First-principles data

formula; space group; case; functional; result
hexagonal NaMgB4; P6/mmm; spin-orbit: if heavy; r2SCAN with the coupling to phonons; Sommerfeld coefficient γ (r2SCAN, SOC-corrected where applicable) 5.68 mJ/(mol K²)
tetragonal Mo2RuAl4B2; I-4m2; -; r2SCAN meta-GGA; "ρ(300 K) for 8 nm × 8 nm wire (r2SCAN, SOC-corrected where applicable) 40.2 uOhm cm; Drude momentum relaxation time of electrons at 300 K in r2SCAN, with any spin-orbit coupling correction included 25.9 fs; phonon-limited resistivity at 77 K from the Ziman formula (r2SCAN, including any spin-orbit correction) 3.14 uOhm cm; plasma frequency (r2SCAN, with any SOC correction) 2.37 eV; relative increase in electron-phonon resistivity with temperature at 300 K in r²SCAN (spin-orbit correction included, if any) 0.423 % per K; resistivity anisotropy ρ_max/ρ_min 154.77"
trigonal Hf13Zr4C8; P3m1; -; r2SCAN meta-GGA; "rms electron velocity at the Fermi level 2.98 10⁵ m/s; ωp,a 3.18 eV; b-axis plasma frequency 3.18 eV; intraband plasma frequency for c-axis polarisation 0.78 eV; middle plasma frequency divided by the lowest 4.1"
cubic RuBe4Al; F-43m; -; DFT (PBEsol); V/N 9.4 Å³/atom
monoclinic V3W6Mo2(51-2); C2/m; -; r2SCAN meta-GGA; work function Φ 4.16 eV
monoclinic diarsenic trioxide; P21; -; a fit to the RPA's screening (on r2SCAN's bands); reciprocal screening length 1.28 Å⁻¹
orthorhombic Be2BPN4; Pmn21; -; HSE06 hybrid DFT; "calculated minimum direct energy gap 6.67 eV; ρ 3.36 g/cc; energy relative to competing phases 54 meV atom⁻¹"
cubic SrPdH6; F-43m; -; r2SCAN+rVV10; bulk modulus B0 28 GPa
monoclinic VClF2; C2/m; temperature: 300; r2SCAN+U+rVV10; "4-phonon to total scattering rate ratio τ_4ph⁻¹/τ_tot⁻¹ for heat-carrying modes (phonon BTE, r2SCAN+U, 300 K) 13.7 %; mean free path at which the normalized cumulative κph reaches 0.5 at 300 K in r²SCAN+U BTE calculations 11.2 nm"
trigonal Cs2CoTeO6; P-3m1; -; r2SCAN+U; "ρ 4.95 g/cc; energy relative to competing phases 41 meV atom⁻¹"
hexagonal MgZrTiB6; P6mm; -; r2SCAN meta-GGA; formation enthalpy -0.76 eV atom⁻¹
VOF2; Cmcm; -; r2SCAN+U+rVV10; total magnetic moment per atom 0.00 μB per atom